Calculated properties

[DFT-HSE06] (10-11) FeNi6 surface (R-3), 4.1 Å film: net magnetization = 1.2 μB per atom
[r2SCAN+SOC] Pt2NiZn (I4/mmm): net magnetization = 0.3 μB per atom
[DFT-HSE06] Cu5Mo (R32): net magnetization = 0.4 μB per atom
[DFT-HSE06] AsCoHfZr, (100)-oriented film, about 10 Å thick (on the ordered crystal's own axes), with P for the outermost As: net magnetization = 0.2 μB per atom
[DFT-r2SCAN] CoCuAl (P21/m), (100) surface, 11.5 Å film: net magnetization = 0.6 μB per atom
[rev-vdW-DF2] Br6CoMg2 (P-31m), nanosheet, 1 layer: net magnetization = 0.3 μB per atom
[DFT-PBEsol] (100) Co2NiPt surface (I4/mmm), 5.4 Å film: net magnetization = 1.2 μB per atom
[DFT-PBEsol] Mn3Fe2Co (Cmm2): net magnetization = 1.4 μB per atom
[DFT-HSE06] PbFe2SnO6 (Pmn21), (110) surface, 8.9 Å film (remark: not the ground state): net magnetization = 0.9 μB per atom
[rVV10] Hf2Se10V2Zr (C2/m), nanosheet, 2 layers: net magnetization = 0.2 μB per atom
[HISS] CoF6Pt (R-3): net magnetization = 0.4 μB per atom
[DFT-r2SCAN] (100) CrB-type manganese monoboride surface, 8.7 Å film: net magnetization = 1.3 μB per atom
[HSE06+D3(BJ)] PtSe3TeV (Pm), nanosheet, 2 layers: net magnetization = 0.2 μB per atom
[DFT-PBEsol] (11-20) Co3FePd2 surface (P3m1), 5.2 Å film: net magnetization = 1.5 μB per atom
[DFT-PBEsol] (110) Al3Co2Mn surface (P4/mmm), 6.0 Å film: net magnetization = 0.5 μB per atom
[HISS] Br2CoO3Sb2 (P-1) (remark: not the ground state): net magnetization = 0.4 μB per atom